formula	symmetry	method	cell volume per atom [Å³ per atom]
tetragonal Hf₂Ni₂PbSi	No. 115	PW91	18.0